boron nitride (space group No. 216), boron-site germanium (GeB) by HSE06 + a hydrogenic model with r²SCAN's band mass (remark: the host's gap may be too narrow; this method missed its lab check) => (+/0) donor level above the valence band 5.68 eV, (+/0) donor level below the conduction band 0.11 eV
gas-phase DEA reaction MoH$_{2}$F$_{4}$ + e⁻ → MoHF$_{4}$ + H⁻ by ωB97M-V//ωB97X-D3(BJ) (remark: not checked against measurements) => thermochemical threshold at 0 K 0.73 eV